BN (space group F-43m), S on N's site next to S on N's site, in its lowest form at each charge by DD-r2SCAN (remark: the pair may not be bound; not checked against measurements) → relaxation volume (charge +2, Fermi level at the valence band top) 18.8 Å³, relaxation volume (charge +2, Fermi level at the conduction band bottom) 20.0 Å³, slope of the formation energy with tensile biaxial strain in the (001) plane (charge +2, Fermi level at the valence band top, minimum over orientations) -758 meV/%, slope of the formation energy with tensile biaxial strain in the (001) plane (charge +2, Fermi level at the valence band top, maximum over orientations) -750 meV/%, slope of the formation energy with tensile strain under uniaxial stress along [110] (charge +2, Fermi level at the valence band top, minimum over orientations) -394 meV/%, slope of the formation energy with tensile strain under uniaxial stress along [110] (charge +2, Fermi level at the valence band top, maximum over orientations) -364 meV/%
beta-Si3N4 (space group P63/m), Al on Si's site next to Mg on Si's site, in its lowest form at each charge by DFT-HSE06 (remark: not checked against measurements) → relaxation volume (charge 0) 11.0 Å³
wurtzite GaN, Be–As defect pair (Be_{Ga}–As_{N}), ground-state configuration in each charge state by DFT-HSE06 (remark: not checked against measurements) → relaxation volume (charge -1, Fermi level at the valence band top) 9.7 Å³, relaxation volume (charge -1, Fermi level at the conduction band bottom) 3.6 Å³, slope of the formation energy with tensile biaxial strain in the (001) plane (charge -1, Fermi level at the valence band top) -160 meV/%, slope of the formation energy with tensile strain under uniaxial stress along [100] (charge -1, Fermi level at the valence band top, minimum over orientations) -66 meV/%, slope of the formation energy with tensile strain under uniaxial stress along [100] (charge -1, Fermi level at the valence band top, maximum over orientations) -30 meV/%
wurtzite BeO (space group P63mc), Li–F defect pair (Li_{Be}–F_{O}), ground-state configuration in each charge state by DFT-r2SCAN (remark: not checked against measurements) → relaxation volume (charge 0) 5.0 Å³, slope of the formation energy with tensile biaxial strain in the (001) plane (charge 0) -123 meV/%, slope of the formation energy with tensile strain under uniaxial stress along [100] (charge 0, minimum over orientations) -52 meV/%, slope of the formation energy with tensile strain under uniaxial stress along [100] (charge 0, maximum over orientations) -43 meV/%
alpha-quartz SiO2, Hf–Hf defect pair (Hf_{Si}–Hf_{Si}), ground-state configuration in each charge state by DFT-r2SCAN (remark: not checked against measurements) → relaxation volume (charge -1, Fermi level at the valence band top) 46.3 Å³, relaxation volume (charge -1, Fermi level at the conduction band bottom) 31.4 Å³
α-Al2O3, Zn–Zn defect pair (Zn_{Al}–Zn_{Al}), ground-state configuration in each charge state by DFT-HSE06 (remark: not checked against measurements) → relaxation volume (charge 0) 10.2 Å³
Hf (space group P63/mmc), B bound to a monovacancy, B adjacent to 6 Hf by DFT-r2SCAN (remark: rough, from a coarse k-mesh) → relaxation volume 3.7 Å³
diamond-cubic Ge (space group Fd-3m), Sn–S defect pair (Sn_{Ge}–S_{Ge}), ground-state configuration in each charge state by DFT-HSE06 → relaxation volume (charge 0) 12.0 Å³, slope of the formation energy with tensile biaxial strain in the (001) plane (charge 0, minimum over orientations) -84 meV/%, slope of the formation energy with tensile biaxial strain in the (001) plane (charge 0, maximum over orientations) -43 meV/%, slope of the formation energy with tensile strain under uniaxial stress along [110] (charge 0, minimum over orientations) -89 meV/%, slope of the formation energy with tensile strain under uniaxial stress along [110] (charge 0, maximum over orientations) 7 meV/%